DFT results

rhombohedral Y4Rh9Si5 (R-3m, #166)
functional: r2SCAN
volume: 16.3 Å³/atom

Sm2BeGa2O7 (P-421m), (102) surface
functional: r2SCAN
remark: perhaps lowered by a distortion
surface energy: 1.46 J/m2

cubic Ti15SiN16 (Im-3m, #229)
functional: r2SCAN
theoretical band gap: 0.00 eV

triclinic LuGa3Al8P12 (P1, #1)
functional: B3LYP
theoretical band gap with spin-orbit coupling: 2.97 eV
density: 3.09 g/cm³
energy above competing phases: 68 meV/atom

trigonal Ni2Cu (0001) (P-3m1, #164)
functional: RPBE
adsorption energy of C by RPBE: 2.217 eV
adsorption energy of CH3 by RPBE: 0.83 eV
adsorption energy of C less that of CH3 by RPBE: 1.39 eV

rhombohedral CaZr4(PO4)6 (calcium zirconium phosphate) (R-3, #148)
functional: r2SCAN+rVV10
shear modulus: 40 GPa
Young's modulus: 101 GPa

orthorhombic BiCuTe2 (Pnma, #62)
functional: HSE06
theoretical least direct gap: 1.09 eV
theoretical band gap with spin-orbit coupling: 0.42 eV

monoclinic La3CoGe3 (C2/m, #12)
functional: PBEsol
energy of formation: -0.73 eV/atom